Calculated properties

non-crystalline InGaZnO<sub>4</sub> formed by cooling at 270 kelvin per picosecond, Ga atom (neighbours O at 1.83, 1.85 and 1.86 Å; H at 1.64 Å; nearest metal Zn at 2.83 Å; 1.64 Å from the defect) at an O vacancy holding two H (charge 0; as two H on metals; the missing O was bonded to 2 In, 1 Ga and 1 Zn; nearest metals Ga at 1.8 Å, In at 2.2 Å, In at 2.3 Å, Zn at 2.3 Å and In at 3.6 Å)
functional: r2SCAN ΔSCF
remark: not checked against measurements; a learned potential made the glass
Ga 2p chemical shift in binding energy, referenced to the average of all Ga sites in the defect-free film: 0.08 eV

HfO<sub>2</sub> on InGa<sub>3</sub>Zn<sub>2</sub>O<sub>8</sub> (both amorphous), Ga atom (bonded to 4 O at 1.79 to 1.85 Å; 3.1 Å from the defect's centre; 2.1 Å into the amorphous InGa3Zn2O8 from the interface) at C on O's site with added H (charge +3; 0.7 Å into the amorphous InGa3Zn2O8 from the interface) in a stack
functional: HSE06 ΔSCF
remark: atoms' shifts narrowly missed their lab check; one small model of the interface; includes a wider rearrangement of the stack; atoms move off their sites; a lower structure may be missing
XPS binding-energy shift of Ga 2p from the same atom's defect-free value: 0.75 eV

a-InGaZnO (In:Ga:Zn = 2:3:1), Ga atom (neighbours O at 1.84, 1.87 and 1.94 Å; H at 1.61 Å; nearest metal Ga at 2.96 Å; 1.61 Å from the defect) at an O vacancy holding one H (charge +1; as H on metal; the missing O was bonded to 1 In and 2 Ga; nearest metals Ga at 1.7 Å, In at 2.0 Å, Ga at 2.8 Å, Ga at 2.9 Å and Ga at 3.3 Å)
functional: r2SCAN ΔSCF
remark: not checked against measurements; a learned potential made the glass; without the cell's charged background, about 0.2 eV higher per unit of positive charge
Ga 2p chemical shift in binding energy, referenced to the average of all Ga sites in the defect-free film: 0.18 eV

amorphous Ga2O3, Ga atom (neighbours O at 1.90, 1.92, 1.95 and 1.98 Å; H at 1.57 Å; nearest metal Ga at 2.83 Å; 1.57 Å from the defect) at interstitial H (charge -1; as H on metal; nearest metals Ga at 1.6 Å, Ga at 2.3 Å, Ga at 2.6 Å, Ga at 2.7 Å and Ga at 3.1 Å)
functional: LAK ΔSCF on r2SCAN geometries
remark: not checked against measurements; a learned potential made the glass; usually not the lowest form at this charge; includes a lasting rearrangement of the glass; without the cell's charged background, about 0.2 eV higher per unit of positive charge
Ga 2p chemical shift in binding energy, referenced to the average of all Ga sites in the defect-free film: -0.46 eV

a-InGaZnO (In:Ga:Zn = 1:1:2), Ga atom (neighbours O at 1.81, 1.84, 1.85 and 1.90 Å; nearest metal Zn at 2.84 Å), melt-quench model no. 3, without defects
functional: LAK ΔSCF on r2SCAN geometries
remark: not checked against measurements; a learned potential made the glass
Ga 2p chemical shift in binding energy, referenced to the average of all Ga sites in the defect-free film: 0.30 eV

amorphous In-Ga-Zn oxide (In:Ga:Zn = 4:1:1), Ga atom (neighbours O at 1.81, 1.82, 1.85 and 1.86 Å; nearest metal In at 3.02 Å; 2.65 Å from the defect) at interstitial H (charge +1; as a hydroxyl; nearest metals Zn at 2.5 Å, In at 2.6 Å, Ga at 2.6 Å, In at 2.7 Å and In at 3.0 Å)
functional: r2SCAN ΔSCF
remark: not checked against measurements; a learned potential made the glass; without the cell's charged background, about 0.2 eV higher per unit of positive charge
Ga 2p chemical shift in binding energy, referenced to the average of all Ga sites in the defect-free film: -0.51 eV

a-InGaZnO (In:Ga:Zn = 3:1:2), Ga atom (neighbours O at 1.83, 1.84 and 1.85 Å; H at 1.60 Å; nearest metal Ga at 3.10 Å; 1.6 Å from the defect) at an O vacancy holding two H (charge +2; as one H on metal and a hydroxyl; the missing O was bonded to 2 In and 1 Ga; nearest metals Ga at 1.8 Å, In at 2.2 Å, In at 2.4 Å, Ga at 3.4 Å and Zn at 3.5 Å)
functional: LAK ΔSCF on r2SCAN geometries
remark: not checked against measurements; a learned potential made the glass; without the cell's charged background, about 0.2 eV higher per unit of positive charge
Ga 2p chemical shift in binding energy, referenced to the average of all Ga sites in the defect-free film: 0.50 eV

a-Ga-Zn-O (cation ratio Ga:Zn = 5:1), metal with a share of the trapped electrons at interstitial H (charge -1; with two electrons trapped on metals)
functional: LAK ΔSCF on r2SCAN geometries
remark: not checked against measurements; a learned potential made the glass; without the cell's charged background, about 0.2 eV higher per unit of positive charge; some sites may ionize in a larger cell; some sites include a lasting rearrangement of the glass; most sites are probably less stable than at charge +1
mean Ga 2p core-level binding-energy shift over 12 Ga sites (relative to the Ga mean in the defect-free film): -0.58 eV
Ga 2p binding energy minus its mean value in the defect-free film (minimum over 12 Ga sites): -1.06 eV
Ga 2p core-level shift (CLS) from the mean Ga 2p BE of the defect-free film, maximum across the 12 sites that are Ga: 0.08 eV